Computed values

* gas-phase reaction GaMe2(NHtBu) → GaMe2 + NHtBu: CCSD(T)//PBE0-D3(BJ) (remark: not checked against measurements) bond dissociation enthalpy at 298 K 372.1 kJ/mol
* gas-phase reaction TaCl4(NH2) → TaCl4 + NH2: r2SCAN-D4//PBE0-D3(BJ) (remark: not checked against measurements) bond dissociation enthalpy at 298 K 347.5 kJ/mol